- BaMoAsPO₈ (space group Cm, #8): MS2 (remark: doubtful: it includes the strain energy of another functional's geometry) energy of mixing from BaMoP2O8 and BaMoAs2O8 in the C2/m structure 11.29 meV/atom